1. monoclinic HfO2 [P21/c], Si on Hf's site, charge 0: r²SCAN (remark: such values missed their lab check) initial-state O 1s core-level shift ΔE_B with respect to the perfect crystal for the atom at 1.6 Å from the defect centre 0.59 eV, initial-state O 1s core-level binding-energy shift relative to the perfect crystal (single atom 1.7 Å from the defect center, lower value of the 2 inequivalent sites at that distance) 0.24 eV, initial-state O 1s core-level binding energy shift relative to the pristine crystal, averaged over 2 atoms at 1.7 Å from the defect center (higher value of 2 inequivalent site types at that distance) 0.57 eV, initial-state O 1s core-level shift ΔE_B with respect to the perfect crystal for the atom at 2.7 Å from the defect centre -0.52 eV, initial-state O 1s core-level shift ΔE_B with respect to the perfect crystal for the atom at 2.8 Å from the defect centre -0.70 eV, initial-state O 1s core-level shift ΔE_B with respect to the perfect crystal for the atom at 2.9 Å from the defect centre -0.70 eV
2. a-Ga2O3, O atom (neighbours Ga at 1.88 Å (which has 5 O), Ga at 1.92 Å (4 O), Ga at 1.99 Å (6 O)), no defects, quench #4, broadening = 1 eV, energy calibrated to expt. ZnO peak: LAK with a full core hole on r2SCAN geometries (remark: such values missed their lab check; a learned potential made the glass) oxygen K-edge photoabsorption onset (defined by σ reaching 0.25 Mb) 532.50 eV, centre of gravity of the oxygen K-edge X-ray absorption spectrum over 528–548 eV 539.09 eV, 1st peak energy in O K-XANES (of 4 peaks) 535.2 eV, O K-edge XAS peak position (peak 2 of 4) 538.2 eV, E_peak (O K-edge absorption, peak 3 of 4) 540.2 eV, 4th peak energy in O K-XANES (of 4 peaks) 547.0 eV
3. gaseous YCl2(OiPr), name: dichloro(isopropoxo)yttrium: B2GP-PLYP-D3(BJ)//ωB97X-D3(BJ) (remark: not checked against measurements) vertical ionisation energy (VIE) 10.38 eV, adiabatic IP 9.51 eV, vertical electron affinity 0.92 eV, EA_ad 1.09 eV, anion VDE 1.29 eV
4. low-density a-InGaZnO4 (ρ = 4.75 g/cm³), O atom (neighbours Zn at 1.87 Å (which has 3 O), Zn at 1.95 Å (4 O), Ga at 2.04 Å (3 O); 2.96 Å from the defect) at an O vacancy (charge 0; the missing O was bonded to 1 In and 2 Ga; nearest metals Ga at 1.5 Å, In at 1.9 Å, Ga at 2.7 Å, Zn at 3.2 Å and Zn at 3.3 Å): r2SCAN ΔSCF (remark: not checked against measurements; a learned potential made the glass) E_B(O 1s) − ⟨E_B(O 1s, defect-free film)⟩ -0.05 eV
5. amorphous In-Ga-Zn-O (In:Ga:Zn = 5:1:6), In atom (bonded to 5 O; to 6 O without the defect; 2.24 Å from the defect) at an O vacancy (charge +2; the missing O was bonded to 4 In; nearest metals In at 1.8 Å, In at 2.2 Å, In at 2.2 Å, In at 2.8 Å and In at 3.6 Å): r²SCAN (remark: not checked against measurements; a learned potential made the glass; includes a lasting rearrangement of the glass; without the cell's charged background, about 0.2 eV higher per unit of positive charge; with the core hole its sign may differ) In 1s binding energy shift without final-state effects, relative to the In average in the defect-free film 0.27 eV, In 1s binding energy shift without final-state effects, relative to the same atom in the absence of the defect 0.20 eV
6. hexagonal Ta5N6 [P63/mcm, no. 193]: rev-vdW-DF2 (remark: not checked against measurements) enthalpy of formation -1.3 eV/atom
7. H2 on NH2/H-terminated Si(100)-(2×1), one of each per dimer, with the NH2 groups all on one side of the dimer row, coverage 0.85 × 10¹⁴ cm⁻², molecular state: RPBE-D3//r2SCAN+rVV10 (remark: not checked against measurements) E_ads (negative for stable adsorption) -0.08 eV
8. regular Si–O bond near the interface between amorphous SiO2 and amorphous HfO2 on top of it, 1.3 Å into the amorphous SiO2 from interface 1, total charge 0, reaction: Si-O + H2 → Si-H + H-O: r²SCAN (remark: one path at one site in one model; not checked against measurements) E_IS − E(site⁰) − E(H2, gas) 0.00 eV, relative energy of the transition state (zero: separated neutral site and H2 gas molecule) 3.96 eV
9. Pt2 cluster on defective freestanding 1L-MoS2, with 1 of every 16 top-face S atoms missing, most stable configuration found, no reaction with the surface: rev-vdW-DF2 (remark: the same calculation in r2SCAN+rVV10 missed its lab check; a much lower form may have been missed; the flat form isn't level) formation energy per atom with respect to bulk metal 1.35 eV
10. gaseous AlH2(NH2)⁺, doublet, cation of: amidodihydridoaluminium: ωB97X-D3(BJ) center-to-ligand Al-H separation 1.556 Å, interatomic distance d(Al-N) 1.959 Å, H–Al–H interatomic angle 145 degrees, H-Al-N bond angle 108 degrees
11. OH/NH-covered β-Si3N4(0001), with 6.0 OH nm⁻² and 6.0 NH nm⁻², reaction C3H9Si* + H2 → C3H10Si + H* at a full inhibitor layer of (dimethylamino)trimethylsilane (bound by SiMe3(NMe2) + H* → SiC3H9* + C2H7N; 2.0 per nm²), 1.50 nm² of surface per supercell: r2SCAN+rVV10 (remark: the slab has a lower form) newly formed H-O bond length in the product 0.97 Å
12. bixbyite indium oxide [Ia-3, no. 206], indium vacancy defect (Vac_In), charge +1, spin 1, on the In site with 6 O at a mean 2.19 Å, about C1 symmetry, nucleus: O with 1 O at 1.31 Å and 1 In at 2.47 Å, 3.66 Å from the atom with the most spin, mean of 2 alike: DD-PBE0 on HSE06 geometries (remark: a lower, rearranged state exists; the state is in doubt; the sign means little, as η is near 1) ¹⁷O quadrupole coupling constant -14.0 MHz
13. wurtzite GaN containing 33.3 at.% scandium relative to total cations, (0001)-oriented film at +3% epitaxial strain, biaxial, one Ga32Sc16N48 special quasirandom structure, uniform switching through the hexagonal layered (h-BN-type) phase: HSE06 on r2SCAN+rVV10 geometries calculated bandgap energy (at the transition state) 3.0 eV
14. an adlayer of Cp on Co/Si-terminated CoSi2(110), 1.62 nm² cell: optB88-vdW//rev-vdW-DF2 (remark: not checked against measurements) average formation energy per adsorbate at a coverage of 0.6 nm⁻², relative to gas-phase CH4 and H2 5.13 eV, average formation energy per adsorbate at a coverage of 1.2 nm⁻², relative to gas-phase CH4 and H2 4.91 eV, average formation energy per adsorbate at a coverage of 1.9 nm⁻², relative to gas-phase CH4 and H2 5.01 eV, average formation energy per adsorbate at a coverage of 2.5 nm⁻², relative to gas-phase CH4 and H2 5.14 eV, average formation energy per adsorbate at a coverage of 3.7 nm⁻², relative to gas-phase CH4 and H2 5.49 eV, average formation energy per adsorbate at a coverage of 4.9 nm⁻², relative to gas-phase CH4 and H2 5.81 eV
15. 2-atom tungsten cluster on the (0001) surface of ruthenium, most stable of the structures adsorbed flat: r2SCAN+rVV10 shortest W-W distance in the cluster 2.94 Å, shortest distance to a surface Ru atom 2.30 Å, Q_Bader of the cluster 0.89 e, total Hirshfeld spin moment of the cluster 0.0 μB, adhesion energy of the cluster to the support, without cluster relaxation energy (positive = attractive) 11.63 eV
16. O diffusion along the bcc Mo Σ5[001](210) STGB: RPBE (remark: the same calculation in r2SCAN missed its lab check; the saddle lies below the minimum in this method, so it's no true barrier) change in diffusion activation energy from bulk to boundary (direction of lowest activation energy) 0.83 eV, lowest grain-boundary diffusion activation energy relative to bulk, including the segregation energy -1.69 eV
17. gas-phase abstraction reaction of GeCl4 with CH3 to give GeCl3 and CH3Cl: ωB97X-D3(BJ) reaction entropy change ΔS at 298 K and a pressure of 1 bar 26.2 J/(mol K), ΔZPE_rxn 16.6 kJ mol⁻¹
18. amorphous InZnO_x (In/Zn = 2/1), Zn atom (bonded to 4 O; 3.06 Å from the defect) at interstitial H (charge -1; as H on metal; nearest metals In at 1.8 Å, In at 2.1 Å, In at 2.7 Å, Zn at 3.1 Å and Zn at 3.4 Å): r²SCAN (remark: not checked against measurements; a learned potential made the glass; usually not the lowest form at this charge; without the cell's charged background, about 0.2 eV higher per unit of positive charge; with the core hole its sign may differ) Zn 1s binding energy shift without final-state effects, relative to the Zn average in the defect-free film 0.34 eV, Zn 1s binding energy shift without final-state effects, relative to the same atom in the absence of the defect 0.22 eV
19. 4H-silicon carbide, vacancy-vacancy pair (Vac_C–Vac_Si), 4H polytype, charge -1, spin 1/2, on the quasi-cubic site of C and the quasi-cubic site of Si, about Cs symmetry, nucleus: C with 3 Si at 1.78 to 1.81 Å, 3.31 Å from the atom with the most spin, mean of 2 alike: HSE06 smallest-magnitude principal value of the ¹³C hyperfine tensor 15.8 MHz, ¹³C hyperfine principal value A_2 (intermediate in magnitude) 16.0 MHz, principal ¹³C hyperfine coupling constant of largest magnitude 41.1 MHz, core-polarization contribution to the ¹³C isotropic hyperfine coupling constant -9.29 MHz
20. SiO2/Si(001) (model 4), Si dangling bond (backed by three Si, a centre of the Pb family) near the interface, 1.3 Å into the Si from interface 1, total charge 0, reaction: Si• + H2 → Si-H + H: HISS (remark: one path at one site in one model; the released atom ends up bonded, not free; the same calculation in HSE06 missed its lab check) ΔE‡ (forward) 0.76 eV, E_a,rev 0.52 eV, reaction energy (negative = exothermic) 0.24 eV
21. an isolated pair of neutral Rh and Ta atoms, lowest electronic state found, relative to the separate atoms: scalar-relativistic PBE0 (remark: not checked against measurements) two-body interaction energy at 0.35 Å separation 10874.2 eV, two-body interaction energy at 0.4 Å separation 7430.8 eV, two-body interaction energy at 0.45 Å separation 5159.8 eV, two-body interaction energy at 0.5 Å separation 3624.8 eV, two-body interaction energy at 0.6 Å separation 1927.7 eV, two-body interaction energy at 0.7 Å separation 1094.2 eV
22. the gas-phase reaction MoO2I2 → MoO2I + I: PBE0-D3(BJ) (remark: not checked against measurements) ΔH_r(T = 298 K) 281.4 kJ mol⁻¹, ΔrS at 298 K, 1 bar 147 J/(mol K)
23. HCl-adsorbed InP(110) (surface density 2.0 HCl nm⁻², no preadsorbed species), reaction HCl(g) → HCl(surface, split or whole), periodic surface cell, 1.47 nm² in area: HSE06//r2SCAN+rVV10 (remark: r2SCAN+rVV10 missed its lab check on metals) average reaction energy from zero to this coverage -1.41 eV, incremental reaction energy, averaged from 0.7 per nm² up to this coverage -1.47 eV
24. tetragonal ZrO2:Ti (P42/nmc, Ti at 6.25% of cations), fully relaxed, single Zr30Ti2O64 SQS: LDA (remark: not checked against measurements) calculated bandgap energy (counting any defect levels) 3.4 eV